Relaxed structures from a DFT study of the reaction AsH3(g) + Cl* → AsH2* + HCl(g) (exchange with a surface group; the molecule's H atom bonds to the surface group's Cl atom, and the rest of the molecule stays on the surface) at a surface In atom on otherwise clean InAs(110)

They can include metastable forms and reference structures, such as a clean host or a free molecule. Learned potentials proposed many of the starting structures, and made any amorphous part.

A slab (As30ClH13In30), relaxed in r2SCAN+rVV10 with the first 24 atoms held:
74
Lattice="12.9031 0 0 0 12.1652 0 0 0 27.5" pbc="T T F"
H 0 1.01 6
H 4.301 1.01 6
H 8.602 1.01 6
H 0 7.093 6
H 4.301 7.093 6
H 8.602 7.093 6
H 2.151 3.679 6.18
H 6.452 3.679 6.18
H 10.753 3.679 6.18
H 2.151 9.761 6.18
H 6.452 9.761 6.18
H 10.753 9.761 6.18
In 0 0 7.429
In 4.301 0 7.429
In 8.602 0 7.429
As 2.151 4.562 7.429
As 6.452 4.562 7.429
As 10.753 4.562 7.429
In 0 6.083 7.429
In 4.301 6.083 7.429
In 8.602 6.083 7.429
As 2.151 10.645 7.429
As 6.452 10.645 7.429
As 10.753 10.645 7.429
In 2.154 2.941 9.52
In 10.758 2.947 9.535
In 6.446 2.951 9.537
In 2.162 9.038 9.543
In 6.445 9.033 9.537
In 10.745 9.033 9.536
As 0.003 1.419 9.612
As 4.302 1.417 9.615
As 8.601 1.438 9.596
As 0.003 7.522 9.598
As 4.302 7.504 9.61
As 8.597 7.507 9.608
As 2.155 4.45 11.685
As 6.453 4.43 11.725
As 10.751 4.435 11.724
In 4.317 5.97 11.734
In 8.599 5.97 11.726
In 12.896 5.969 11.697
As 2.155 10.502 11.75
As 6.467 10.521 11.722
As 10.739 10.526 11.716
In 0.002 12.035 11.722
In 4.307 12.039 11.733
In 8.601 12.075 11.712
In 2.166 2.886 13.818
As 12.896 7.561 13.815
As 4.327 1.408 13.893
As 12.888 1.426 13.868
As 8.577 1.456 13.856
In 10.737 2.957 13.944
As 4.321 7.485 13.865
As 8.591 7.504 13.881
In 10.722 9.065 13.943
In 6.431 3.017 13.982
In 2.198 9.037 13.995
In 6.436 9.054 13.95
In 12.704 5.648 15.531
In 8.589 11.636 15.538
In 8.579 5.539 15.596
In 0.011 11.604 15.555
In 4.308 11.583 15.595
As 2.195 4.606 15.84
In 4.568 5.948 15.983
As 6.48 4.208 16.33
As 10.722 4.219 16.305
As 2.143 10.318 16.316
As 6.474 10.313 16.288
As 10.741 10.349 16.262
H 2.025 3.655 17.002
Cl 4.284 7.386 17.867

A slab (As31ClH16In30), relaxed in r2SCAN+rVV10 with the first 24 atoms held:
78
Lattice="12.9031 0 0 0 12.1652 0 0 0 27.5" pbc="T T F"
H 0 1.01 6
H 4.301 1.01 6
H 8.602 1.01 6
H 0 7.093 6
H 4.301 7.093 6
H 8.602 7.093 6
H 2.151 3.679 6.18
H 6.452 3.679 6.18
H 10.753 3.679 6.18
H 2.151 9.761 6.18
H 6.452 9.761 6.18
H 10.753 9.761 6.18
In 0 0 7.429
In 4.301 0 7.429
In 8.602 0 7.429
As 2.151 4.562 7.429
As 6.452 4.562 7.429
As 10.753 4.562 7.429
In 0 6.083 7.429
In 4.301 6.083 7.429
In 8.602 6.083 7.429
As 2.151 10.645 7.429
As 6.452 10.645 7.429
As 10.753 10.645 7.429
In 2.153 2.936 9.514
In 6.445 2.947 9.534
In 10.755 2.949 9.536
In 2.158 9.038 9.546
In 6.45 9.032 9.536
In 10.746 9.035 9.535
As -0.001 1.419 9.612
As 4.301 1.414 9.612
As 8.601 1.432 9.602
As -0.001 7.52 9.598
As 4.302 7.507 9.609
As 8.601 7.507 9.608
As 6.454 4.436 11.72
As 10.751 4.438 11.729
As 2.155 4.452 11.675
In 4.316 5.975 11.733
In 8.599 5.973 11.728
In 12.898 5.97 11.7
As 6.465 10.51 11.728
As 10.736 10.521 11.72
In 4.306 12.027 11.724
In 12.901 12.033 11.725
In 8.595 12.068 11.721
As 2.151 10.499 11.756
In 2.172 2.884 13.8
As 0.004 7.564 13.818
As 4.326 1.397 13.862
As 8.573 1.449 13.865
As 12.892 1.423 13.87
In 10.739 2.948 13.94
As 4.314 7.485 13.875
As 8.584 7.499 13.885
In 10.726 9.053 13.945
In 6.419 3.003 13.96
In 2.206 9.059 14.021
In 6.427 9.056 13.966
In 12.685 5.65 15.526
In 8.589 11.622 15.546
In 8.578 5.531 15.594
In 0.014 11.6 15.563
In 4.314 11.712 15.722
As 2.181 4.603 15.831
In 4.554 5.943 15.987
As 6.469 4.2 16.312
As 10.717 4.207 16.307
As 2.153 10.341 16.329
As 6.469 10.315 16.287
As 10.746 10.338 16.262
H 2.007 3.656 16.997
Cl 4.281 7.324 17.918
As 4.614 1.171 18.106
H 6.01 1.559 18.503
H 3.946 2.458 18.512
H 4.279 0.393 19.352

A slab (As31ClH16In30), relaxed in r2SCAN+rVV10 with the first 24 atoms held:
78
Lattice="12.9031 0 0 0 12.1652 0 0 0 27.5" pbc="T T F"
H 0 1.01 6
H 4.301 1.01 6
H 8.602 1.01 6
H 0 7.093 6
H 4.301 7.093 6
H 8.602 7.093 6
H 2.151 3.679 6.18
H 6.452 3.679 6.18
H 10.753 3.679 6.18
H 2.151 9.761 6.18
H 6.452 9.761 6.18
H 10.753 9.761 6.18
In 0 0 7.429
In 4.301 0 7.429
In 8.602 0 7.429
As 2.151 4.562 7.429
As 6.452 4.562 7.429
As 10.753 4.562 7.429
In 0 6.083 7.429
In 4.301 6.083 7.429
In 8.602 6.083 7.429
As 2.151 10.645 7.429
As 6.452 10.645 7.429
As 10.753 10.645 7.429
In 2.154 2.936 9.514
In 6.445 2.947 9.534
In 10.753 2.948 9.536
In 2.158 9.038 9.545
In 6.45 9.033 9.537
In 10.745 9.035 9.534
As -0.001 1.42 9.612
As 4.301 1.414 9.613
As 8.6 1.432 9.602
As -0.001 7.52 9.597
As 4.302 7.506 9.609
As 8.601 7.507 9.608
As 6.453 4.434 11.722
As 10.748 4.438 11.728
As 2.155 4.453 11.675
In 4.318 5.974 11.733
In 8.596 5.975 11.73
In 12.895 5.967 11.697
As 6.464 10.509 11.73
As 10.737 10.523 11.718
In -0.001 12.033 11.724
In 4.308 12.027 11.726
In 8.595 12.067 11.721
As 2.152 10.499 11.754
In 2.172 2.882 13.797
As 0 7.563 13.812
As 4.324 1.395 13.867
As 8.575 1.449 13.864
As 12.891 1.421 13.871
In 10.74 2.948 13.94
As 4.317 7.482 13.877
As 8.581 7.508 13.882
In 10.724 9.056 13.942
In 6.42 3.001 13.964
In 2.204 9.051 14.014
In 6.423 9.065 13.976
In 12.689 5.651 15.523
In 8.588 5.539 15.589
In 0.008 11.595 15.56
In 8.583 11.627 15.551
In 4.3 11.71 15.732
As 2.184 4.602 15.83
In 4.563 5.938 15.988
As 6.487 4.203 16.313
As 10.722 4.21 16.306
As 2.143 10.325 16.32
As 6.46 10.328 16.298
As 10.74 10.337 16.261
H 2 3.659 16.999
Cl 4.284 7.311 17.922
As 4.252 1.265 18.085
H 4.371 2.764 18.109
H 3.039 1.153 18.972
H 5.269 0.988 19.158

A slab (As31ClH16In30), relaxed in r2SCAN+rVV10 with the first 24 atoms held:
78
Lattice="12.9031 0 0 0 12.1652 0 0 0 27.5" pbc="T T F"
H 0 1.01 6
H 4.301 1.01 6
H 8.602 1.01 6
H 0 7.093 6
H 4.301 7.093 6
H 8.602 7.093 6
H 2.151 3.679 6.18
H 6.452 3.679 6.18
H 10.753 3.679 6.18
H 2.151 9.761 6.18
H 6.452 9.761 6.18
H 10.753 9.761 6.18
In 0 0 7.429
In 4.301 0 7.429
In 8.602 0 7.429
As 2.151 4.562 7.429
As 6.452 4.562 7.429
As 10.753 4.562 7.429
In 0 6.083 7.429
In 4.301 6.083 7.429
In 8.602 6.083 7.429
As 2.151 10.645 7.429
As 6.452 10.645 7.429
As 10.753 10.645 7.429
In 2.153 2.938 9.517
In 6.446 2.949 9.536
In 10.755 2.948 9.536
In 2.159 9.038 9.545
In 6.449 9.032 9.535
In 10.745 9.034 9.535
As 0 1.42 9.611
As 4.301 1.417 9.612
As 8.6 1.434 9.6
As 0 7.52 9.598
As 4.301 7.505 9.609
As 8.6 7.506 9.609
As 2.156 4.447 11.683
As 6.452 4.43 11.728
As 10.751 4.436 11.728
In 4.316 5.97 11.73
In 8.598 5.969 11.727
In 12.899 5.966 11.698
As 6.464 10.512 11.725
As 10.735 10.528 11.716
In 0 12.036 11.724
In 4.307 12.032 11.724
In 8.594 12.072 11.72
As 2.152 10.501 11.754
In 2.171 2.884 13.816
As 12.9 7.567 13.811
As 4.327 1.394 13.877
As 12.889 1.425 13.871
As 8.573 1.453 13.866
In 10.738 2.953 13.944
As 4.315 7.48 13.868
As 8.589 7.502 13.879
In 10.724 9.062 13.939
In 6.42 3.007 13.98
In 2.203 9.046 14.009
In 6.431 9.049 13.957
In 12.686 5.658 15.525
In 8.589 11.626 15.543
In 8.58 5.542 15.597
In 0.01 11.601 15.559
In 4.311 11.638 15.667
As 2.179 4.616 15.836
In 4.556 5.951 15.992
As 6.475 4.216 16.325
As 10.718 4.216 16.308
As 2.143 10.326 16.325
As 6.473 10.305 16.286
As 10.743 10.338 16.261
H 1.995 3.688 17.015
H 3.881 1.873 17.086
H 5.768 1.022 17.765
Cl 4.279 7.374 17.887
As 4.555 1.645 18.433
H 3.886 0.284 18.591

A slab (As31H15In30), relaxed in r2SCAN+rVV10 with the first 24 atoms held:
76
Lattice="12.9031 0 0 0 12.1652 0 0 0 27.5" pbc="T T F"
H 0 1.01 6
H 4.301 1.01 6
H 8.602 1.01 6
H 0 7.093 6
H 4.301 7.093 6
H 8.602 7.093 6
H 2.151 3.679 6.18
H 6.452 3.679 6.18
H 10.753 3.679 6.18
H 2.151 9.761 6.18
H 6.452 9.761 6.18
H 10.753 9.761 6.18
In 0 0 7.429
In 4.301 0 7.429
In 8.602 0 7.429
As 2.151 4.562 7.429
As 6.452 4.562 7.429
As 10.753 4.562 7.429
In 0 6.083 7.429
In 4.301 6.083 7.429
In 8.602 6.083 7.429
As 2.151 10.645 7.429
As 6.452 10.645 7.429
As 10.753 10.645 7.429
In 2.16 2.931 9.512
In 6.44 2.943 9.532
In 10.758 2.94 9.53
In 2.151 9.04 9.544
In 6.459 9.038 9.539
In 10.747 9.04 9.541
As 0.005 1.415 9.619
As 4.302 1.407 9.618
As 8.6 1.435 9.603
As 4.304 7.519 9.599
As 8.604 7.505 9.607
As 12.9 7.518 9.598
As 2.151 4.442 11.682
As 6.455 4.422 11.73
As 10.748 4.417 11.731
In 4.313 5.96 11.694
In 8.602 5.961 11.718
In 12.89 5.957 11.69
As 2.155 10.511 11.74
As 6.467 10.531 11.714
As 10.741 10.535 11.722
In 0.004 12.046 11.746
In 8.6 12.082 11.733
In 4.307 12.044 11.755
In 2.206 2.841 13.791
As 8.572 7.527 13.846
As 0.01 7.578 13.784
As 4.318 7.567 13.802
As 4.319 1.321 13.932
As 0.001 1.403 13.919
As 8.587 1.418 13.914
In 6.402 2.919 13.937
In 10.747 2.926 13.945
In 10.725 9.06 13.94
In 2.183 9.126 14.026
In 6.445 9.14 13.983
In 8.597 5.561 15.533
In 4.57 5.687 15.537
In 12.643 5.692 15.5
In 0.033 11.565 15.624
In 8.567 11.581 15.617
As 2.15 4.62 15.812
In 4.302 11.937 16.131
As 6.501 4.202 16.306
As 10.708 4.221 16.301
As 2.18 10.318 16.337
As 6.42 10.321 16.308
As 10.746 10.308 16.274
H 2.16 3.677 16.99
As 4.171 1.546 18.087
H 5.647 1.393 18.409
H 3.785 0.458 19.077
